Simulation summary

When the reaction Ge-Se + H2 → Ge-H + H-Se of one molecule with one Ge-Se bond in a-GeSe (at one 2.53 Å bond picked for a low transition state, with the attacked Ge bonded to 2 Se and 1 Ge, and the leaving Se to 2 Ge at an angle of 99° to the bond, at the transition state) is calculated with r2SCAN+rVV10 (remark: a learned potential made the glass; the highest of 2 saddles; a higher saddle may lie on the way), the Bader charge on the attacked Ge atom is 0.53 e, the Bader charge q(Se) of the leaving atom is -0.54 e, the q<sub>Bader</sub>(attacking H of the molecule) is -0.27 e and the q<sub>Bader</sub>(transferred H) is 0.15 e.